r²SCAN run on Sc4PtGe3 (No. 25) finished: ρ_calc = 6.42 g/cm3, energy relative to competing phases = 37 meV per atom, energy of cohesion = 5.16 eV/atom, DOS at EF = 0.59 per eV per atom
r2SCAN+U run on DyFeO3 (No. 221), (211) facet (remark: 4f levels left out) finished: IP = 6.3 eV
r2SCAN, harmonic run on Sc4Co3Al16 (No. 123) finished: maximum phonon wavenumber at the r2SCAN level = 430 1/cm, r2SCAN frequency of the softest cell-doubling mode (imaginary shown as negative) = 58 1/cm, upper-to-lower edge frequency ratio of the lowest phonon band gap (r2SCAN, 1 if no gap) = 1, harmonic ρc_v(298 K) from r2SCAN = 2.235 MJ/(m³·K)
r2SCANh run on BaGa2GeS6 (P1) (remark: without LO-TO splitting) finished: top zone-centre optical mode = 413 1/cm
r²SCAN run on Dy2CO (No. 166) (remark: 4f levels left out) finished: theoretical bandgap = 0.0 eV
r²SCAN run on Ba5Zn3Ga2Pb (No. 187) finished: formation energy per atom = -0.5 eV/atom
Boltzmann equation in r2SCAN+rVV10 run on Nb2S9 (No. 2) finished: fraction of the phonon thermal conductivity carried by interband tunneling at 300 K (r2SCAN BTE) = 6.41 %, anisotropy factor κ_lat(max)/κ_lat(min) at T = 300 K from the BTE with the r2SCAN meta-GGA = 7.47, minimum principal component of κph(300 K) from the BTE at the r²SCAN level = 0.78 W m-1 K-1, mean phonon Γ/ω at 300 K (r2SCAN BTE) = 1.49 %, average lattice thermal conductivity at 300 K from the Boltzmann transport equation with r2SCAN = 2.61 W m-1 K-1
r²SCAN run on Hf2Ta2Rh (I4/mmm), (107) surface finished: specific surface energy = 2.2 J m-2
r²SCAN run on Sr5W3O14 (Aea2) finished: net magnetization = 0.0 μB per atom
r²SCAN run on VRh2 (No. 63) finished: shear modulus G = 108 GPa, modulus of elasticity = 283 GPa
r2SCAN, at 300 K with vibrations run on HfZr7 (P-6m2) finished: V(300 K) from r2SCAN with phonon contributions = 23.52 Å3/atom
G0W0 with spin-orbit coupling run on ordered Ga0.5Al0.5N (No. 156) finished: theoretical bandgap = 4.7 eV
r²SCAN run on Ca2ZrO4 (No. 55) finished: phononic thermal conductivity κph parallel to the crystallographic a axis at 300 K from the BTE at the r2SCAN level = 6.83 W m-1 K-1, b-axis lattice thermal conductivity at 300 K from the Boltzmann transport equation with r2SCAN = 6.44 W m-1 K-1, c-axis phonon thermal conductivity κph at T = 300 K (Boltzmann transport equation, r²SCAN meta-GGA) = 13.32 W m-1 K-1, κ-weighted median phonon MFP (r2SCAN, BTE, 300 K) = 25.1 nm, r2SCAN-BTE orientationally averaged lattice thermal conductivity at 300 K in the isotopically pure limit = 8.96 W m-1 K-1, four-phonon contribution to the total scattering rate of heat-carrying phonons at 300 K (BTE, r2SCAN) = 5.8 %
PBEsol run on YIn2Sn (No. 123) finished: ρ_calc = 7.49 g/cm3, energy relative to competing phases = -1 meV per atom, DOS at EF = 0.46 per eV per atom
r2SCAN+rVV10, harmonic run on Th5SbTe4 (P4/mmm) finished: 1D u_rms(Te) at 298 K (r2SCAN+rVV10) = 0.0772 Å
r2SCAN, harmonic run on La6FeSn2 (No. 225) finished: minimum optical phonon frequency at q = 0 (r2SCAN, imaginary given as negative) = -18 1/cm, largest vibrational wavenumber at the Brillouin-zone centre (r2SCAN, LO shift omitted) = 167 1/cm, r2SCAN frequency of the softest cell-doubling mode (imaginary shown as negative) = 33 1/cm, softest unstable phonon frequency calculated with the r2SCAN functional (negative, or 0 if there is none) = -18 1/cm, maximum phonon wavenumber at the r2SCAN level = 167 1/cm
r²SCAN run on Ti5CuSb3 (No. 193), (11-20) facet finished: work function φ = 4.3 eV
derived from AMSET without the carriers' screening of phonons (r2SCAN's bands fitted to HSE06's, with spin-orbit coupling), and from the phonons' Boltzmann equation (r2SCAN) run on Y2WO6 (No. 13) finished: maximum n-type thermoelectric figure of merit at 900 K (κL scaled from 300 K) = 0.0342
perturbation theory (r2SCAN+U) run on Na2WO4 (No. 227) finished: AMSET input high-frequency relative permittivity = 2.7
r²SCAN run on Sc2SbTe (No. 194) finished: ρ_calc = 5.51 g/cm3, energy relative to competing phases = -14 meV per atom, energy of cohesion = 4.48 eV/atom, DOS at EF = 0.63 per eV per atom
r²SCAN run on Zr3NbC4 (No. 65) finished: intermediate principal plasma energy normalized to the largest = 0.97, flat-surface absorptance averaged over the solar spectrum = 54 %, T_vis (daylight, 10 nm thick film) = 32 %, −Re(ε)/Im(ε) at a wavelength of 633 nm = 0.00, power reflection coefficient at 633 nm = 40 %, 633 nm reflectivity contrast between light polarizations = 1 points
r²SCAN run on Cu2ZnSiTeS3 (No. 8) finished: cell volume per atom = 20 Å3/atom
r²SCAN run on Zr4Co2In3Sn2 (No. 10) finished: ρ_calc = 7.88 g/cm3, energy relative to competing phases = 55 meV per atom, energy of cohesion = 4.58 eV/atom, DOS at EF = 0.45 per eV per atom
Boltzmann equation in r2SCAN run on Sc3MoN4 (No. 2), temperature: 300, grain: 20 (remark: without scattering by electrons) finished: average lattice thermal conductivity at 300 K from the Boltzmann transport equation with r2SCAN = 20.35 W m-1 K-1, minimum principal component of κph(300 K) from the BTE at the r²SCAN level = 17.77 W m-1 K-1, anisotropy factor κ_lat(max)/κ_lat(min) at T = 300 K from the BTE with the r2SCAN meta-GGA = 1.30, isotropically averaged lattice contribution to the thermal conductivity for a crystallite size of 20 nm at 300 K (DFT, r2SCAN) = 5.21 W m-1 K-1
Boltzmann equation in r2SCAN, with P's mass set to 50.9 run on Zn2PN3 (Cmc21), temperature: 300, mass of: P, mass: 50.9 finished: orientation-averaged phonon thermal conductivity at 300 K from the Boltzmann transport equation using r²SCAN and a modified mass for one element = 30.14 W m-1 K-1, largest principal value of the r2SCAN BTE lattice thermal conductivity tensor at 300 K with the mass of one element artificially altered = 33.05 W m-1 K-1, κ_lat along the lowest-conductivity axis (T = 300 K, BTE, r²SCAN, mass of one atomic species changed) = 27.63 W m-1 K-1, κ_lat anisotropy ratio (max/min) at 300 K from the r2SCAN phonon BTE with mass substitution on a single element = 1.20, direction-averaged κL at 300 K without isotope scattering (r2SCAN phonon BTE, modified atomic mass for one element) = 31.35 W m-1 K-1, average frequency-normalised phonon broadening at 300 K from Boltzmann transport in r2SCAN with a modified mass for one element = 1.17 %
r2SCAN+U run on MnCr2O8 (No. 58), temperature: 300 (remark: without scattering by spins) finished: lattice thermal conductivity along the most conductive direction at 300 K (BTE, r2SCAN+U) = 8.70 W m-1 K-1, average lattice thermal conductivity of the isotopically pure crystal at 300 K (BTE, r2SCAN+U) = 6.00 W m-1 K-1, a-axis lattice thermal conductivity κ_lat at 300 K (r2SCAN+U, phonon BTE) = 5.85 W m-1 K-1, b-axis κL at 300 K from the phonon BTE with r2SCAN+U = 3.40 W m-1 K-1, κph ∥ c (300 K, BTE, r2SCAN with Hubbard U) = 8.70 W m-1 K-1
r²SCAN run on LiGdTe2 (No. 156) finished: cell volume per atom = 32 Å3/atom
Boltzmann equation in the hybrid HSE06, with Si's mass set to 72.6 run on CaSi2O5 (No. 55), temperature: 300, mass of: Si, mass: 72.6 finished: proportion of lattice thermal conductivity due to interband phonon tunnelling at 300 K (Boltzmann transport, HSE06, modified mass for one element) = 4.86 %, proportion of heat-carrying phonon scattering due to 4-phonon interactions at 300 K (Peierls-Boltzmann equation, HSE06 hybrid functional, one element assigned a different mass) = 2.3 %, Λ50% of κL accumulation (300 K, BTE, HSE06, one element's mass changed) = 71.5 nm, κL along a at 300 K (HSE06 BTE, one element's mass changed) = 10.00 W m-1 K-1, lattice thermal conductivity along the b axis at 300 K from the Boltzmann transport equation in HSE06 with the atomic mass of one element changed = 16.74 W m-1 K-1, κph parallel to c at 300 K from the Peierls–Boltzmann equation at the HSE06 level, with one element assigned a different mass = 12.66 W m-1 K-1
PBE0 run on Ba2Hf3O8 (No. 12) finished: theoretical smallest direct band-gap energy Eg,dir = 6.51 eV, ρ_calc = 7.30 g/cm3, energy relative to competing phases = 77 meV per atom
r2SCAN+U run on LiNbO3-type FeScO3 finished: MFP above which phonons contribute half of κL at 300 K from the Boltzmann transport equation with r²SCAN+U = 45.7 nm, r2SCAN+U BTE 4ph share of heat-carrying phonon scattering at T = 300 K = 4.7 %
r²SCAN run on MoRu2 (Cmcm) finished: signed spin polarisation of the current (majority +, minority −) = 0.00 %, minimum directional plasma frequency = 4.67 eV, intraband plasma frequency maximised over crystal directions = 6.66 eV, ρλ = 7.1 10⁻¹⁶ Ω m², ρ0λ along the optimal transport axis = 5.4 10⁻¹⁶ Ω m², resistivity–mean free path product along the least favorable axis = 9.8 10⁻¹⁶ Ω m²
r2SCAN+rVV10 run on ordered HgSe0.25S0.75 (No. 31) finished: theoretical bandgap = 0.0 eV